Computed values

[r2SCAN] trigonal Ba6RhPdIn (#149): spectral reflectance R(λ) at 450 nm = 36 %, spectral reflectance R(λ) at 550 nm = 42 %, spectral reflectance R(λ) at 633 nm = 49 %, spectral reflectance R(λ) at 650 nm = 50 %
[r2SCAN] tetragonal Ca2Pt4CuGe3 (#115): spectral reflectance R(λ) at 450 nm = 44 %, spectral reflectance R(λ) at 550 nm = 55 %, spectral reflectance R(λ) at 633 nm = 60 %, spectral reflectance R(λ) at 650 nm = 62 %
[r2SCAN] orthorhombic LiTl (#64): spectral reflectance R(λ) at 450 nm = 74 %, spectral reflectance R(λ) at 550 nm = 73 %, spectral reflectance R(λ) at 633 nm = 72 %, spectral reflectance R(λ) at 650 nm = 73 %
[r2SCAN] orthorhombic La3Cu4Zn4 (#71): spectral reflectance R(λ) at 450 nm = 56 %, spectral reflectance R(λ) at 550 nm = 61 %, spectral reflectance R(λ) at 633 nm = 68 %, spectral reflectance R(λ) at 650 nm = 70 %
[r2SCAN] rhombohedral Zr6RhZn (#148): spectral reflectance R(λ) at 450 nm = 57 %, spectral reflectance R(λ) at 550 nm = 64 %, spectral reflectance R(λ) at 633 nm = 67 %, spectral reflectance R(λ) at 650 nm = 67 %
[r2SCAN] SrLaZn10 (Pmmm): spectral reflectance R(λ) at 450 nm = 65 %, spectral reflectance R(λ) at 550 nm = 64 %, spectral reflectance R(λ) at 633 nm = 61 %, spectral reflectance R(λ) at 650 nm = 61 %
[r2SCAN] monoclinic W2Ga3Al4 (#12): spectral reflectance R(λ) at 450 nm = 51 %, spectral reflectance R(λ) at 550 nm = 49 %, spectral reflectance R(λ) at 633 nm = 48 %, spectral reflectance R(λ) at 650 nm = 48 %
[r2SCAN] rhombohedral Mg2Ni3P (#166): spectral reflectance R(λ) at 450 nm = 48 %, spectral reflectance R(λ) at 550 nm = 57 %, spectral reflectance R(λ) at 633 nm = 61 %, spectral reflectance R(λ) at 650 nm = 61 %
[r2SCAN] cubic SrCaMgAl (#216): spectral reflectance R(λ) at 450 nm = 66 %, spectral reflectance R(λ) at 550 nm = 65 %, spectral reflectance R(λ) at 633 nm = 58 %, spectral reflectance R(λ) at 650 nm = 57 %
[r2SCAN] tetragonal V2CrCoIr2Al2 (#115): spectral reflectance R(λ) at 450 nm = 62 %, spectral reflectance R(λ) at 550 nm = 53 %, spectral reflectance R(λ) at 633 nm = 50 %, spectral reflectance R(λ) at 650 nm = 49 %
[r2SCAN] rhombohedral Mg3Rh4Zn (#166): spectral reflectance R(λ) at 450 nm = 50 %, spectral reflectance R(λ) at 550 nm = 49 %, spectral reflectance R(λ) at 633 nm = 53 %, spectral reflectance R(λ) at 650 nm = 55 %
[r2SCAN] La2RuPt3Ge4 (P-4m2): spectral reflectance R(λ) at 450 nm = 48 %, spectral reflectance R(λ) at 550 nm = 49 %, spectral reflectance R(λ) at 633 nm = 50 %, spectral reflectance R(λ) at 650 nm = 51 %
[r2SCAN] monoclinic Sc6Ge2SeS3 (#12): spectral reflectance R(λ) at 450 nm = 36 %, spectral reflectance R(λ) at 550 nm = 40 %, spectral reflectance R(λ) at 633 nm = 40 %, spectral reflectance R(λ) at 650 nm = 40 %
[r2SCAN] tetragonal CaMg2Au4 (#139): spectral reflectance R(λ) at 450 nm = 66 %, spectral reflectance R(λ) at 550 nm = 70 %, spectral reflectance R(λ) at 633 nm = 58 %, spectral reflectance R(λ) at 650 nm = 58 %
[r2SCAN] LaCo2Al2B (P4/mmm): spectral reflectance R(λ) at 450 nm = 41 %, spectral reflectance R(λ) at 550 nm = 46 %, spectral reflectance R(λ) at 633 nm = 44 %, spectral reflectance R(λ) at 650 nm = 43 %
[r²SCAN+rVV10] tetragonal La5Te4S (#139): spectral reflectance R(λ) at 450 nm = 15 %, spectral reflectance R(λ) at 550 nm = 19 %, spectral reflectance R(λ) at 633 nm = 23 %, spectral reflectance R(λ) at 650 nm = 25 %
[r2SCAN] DyTl (Pm-3m): spectral reflectance R(λ) at 450 nm = 64 %, spectral reflectance R(λ) at 550 nm = 64 %, spectral reflectance R(λ) at 633 nm = 62 %, spectral reflectance R(λ) at 650 nm = 62 %
[r2SCAN] orthorhombic LuZn3 (#62): spectral reflectance R(λ) at 450 nm = 57 %, spectral reflectance R(λ) at 550 nm = 56 %, spectral reflectance R(λ) at 633 nm = 60 %, spectral reflectance R(λ) at 650 nm = 61 %
[r2SCAN] tetragonal Sr2NiPt3Sn4 (#115): spectral reflectance R(λ) at 450 nm = 52 %, spectral reflectance R(λ) at 550 nm = 58 %, spectral reflectance R(λ) at 633 nm = 62 %, spectral reflectance R(λ) at 650 nm = 63 %
[r2SCAN] Fe2Ni (P-3m1): spectral reflectance R(λ) at 450 nm = 55 %, spectral reflectance R(λ) at 550 nm = 61 %, spectral reflectance R(λ) at 633 nm = 59 %, spectral reflectance R(λ) at 650 nm = 59 %
[r2SCAN] tetragonal HfCoRu2C (#123): spectral reflectance R(λ) at 450 nm = 53 %, spectral reflectance R(λ) at 550 nm = 49 %, spectral reflectance R(λ) at 633 nm = 48 %, spectral reflectance R(λ) at 650 nm = 48 %
[r2SCAN] cubic Ba2InTiO6 (#225): spectral reflectance R(λ) at 450 nm = 11 %, spectral reflectance R(λ) at 550 nm = 9 %, spectral reflectance R(λ) at 633 nm = 6 %, spectral reflectance R(λ) at 650 nm = 6 %
[r2SCAN] monoclinic YPt2Ge3 (#12): spectral reflectance R(λ) at 450 nm = 54 %, spectral reflectance R(λ) at 550 nm = 54 %, spectral reflectance R(λ) at 633 nm = 56 %, spectral reflectance R(λ) at 650 nm = 56 %
[r2SCAN] tetragonal Hf3Rh4Al (#123): spectral reflectance R(λ) at 450 nm = 38 %, spectral reflectance R(λ) at 550 nm = 34 %, spectral reflectance R(λ) at 633 nm = 40 %, spectral reflectance R(λ) at 650 nm = 42 %
[r2SCAN] cubic Na6AgCl8 (#225): spectral reflectance R(λ) at 450 nm = 6 %, spectral reflectance R(λ) at 550 nm = 6 %, spectral reflectance R(λ) at 633 nm = 9 %, spectral reflectance R(λ) at 650 nm = 9 %
[r²SCAN+rVV10] rhombohedral LaYSbTe (#160): spectral reflectance R(λ) at 450 nm = 33 %, spectral reflectance R(λ) at 550 nm = 30 %, spectral reflectance R(λ) at 633 nm = 26 %, spectral reflectance R(λ) at 650 nm = 26 %
[r2SCAN] orthorhombic Mo2IrPd (#25): spectral reflectance R(λ) at 450 nm = 61 %, spectral reflectance R(λ) at 550 nm = 60 %, spectral reflectance R(λ) at 633 nm = 59 %, spectral reflectance R(λ) at 650 nm = 59 %
[r2SCAN] eta carbide (Fe2C): spectral reflectance R(λ) at 450 nm = 49 %, spectral reflectance R(λ) at 550 nm = 50 %, spectral reflectance R(λ) at 633 nm = 52 %, spectral reflectance R(λ) at 650 nm = 53 %
[r2SCAN] orthorhombic SrPd4P2 (#65): spectral reflectance R(λ) at 450 nm = 44 %, spectral reflectance R(λ) at 550 nm = 50 %, spectral reflectance R(λ) at 633 nm = 52 %, spectral reflectance R(λ) at 650 nm = 53 %
[r2SCAN] tetragonal BaRh4Si4 (#87): spectral reflectance R(λ) at 450 nm = 47 %, spectral reflectance R(λ) at 550 nm = 51 %, spectral reflectance R(λ) at 633 nm = 54 %, spectral reflectance R(λ) at 650 nm = 54 %
[r2SCAN] hexagonal Ti3Mn2Ga3 (#189): spectral reflectance R(λ) at 450 nm = 50 %, spectral reflectance R(λ) at 550 nm = 53 %, spectral reflectance R(λ) at 633 nm = 58 %, spectral reflectance R(λ) at 650 nm = 59 %
[r2SCAN] orthorhombic MgIn2Sn5 (#44): spectral reflectance R(λ) at 450 nm = 85 %, spectral reflectance R(λ) at 550 nm = 86 %, spectral reflectance R(λ) at 633 nm = 87 %, spectral reflectance R(λ) at 650 nm = 87 %